Calculated properties

LiSb2As in P4/mmm by r²SCAN+rVV10 => density 5.86 g/cm³, energy above competing phases 228 meV/atom, cohesive energy 2.62 eV/atom, states at Fermi level 0.39 per eV per atom
indium telluride (InTe) in F-43m by r²SCAN+rVV10 => density 4.82 g/cm³, energy above competing phases 340 meV/atom, cohesive energy 2.67 eV/atom, states at Fermi level 0.91 per eV per atom [measured: InTe (tetragonal, I4/mcm): density = 6.29 g/cm³]